HfPb2GeO8 in Cmmm by HSE06 -> computed lowest direct bandgap 1.950 eV
La2PdIrAl4 in Amm2 by PET-OMAD-S (machine-learned potential) -> minimum optical phonon frequency ω_min at the Γ point (imaginary modes negative) 44.72 cm⁻¹